Simulation summary

With r2SCAN, we obtain for CsSnBiBr6 (space group #149) a mean electron effective mass of 0.72 electron masses.